Calculated properties

Compound & Symmetry & System & measured & Functional & Result \\
\hline
Bi2Te3 & C2/m & - & Bi2Te3 (phase not stated): band gap = 0.15 eV (approximate value) & r2SCAN+D4 & computed band gap 0.78 eV \\
HoScReOs3 & R3m & (11-23) face & - & r²SCAN & surface energy per unit area 2.50 J/m² \\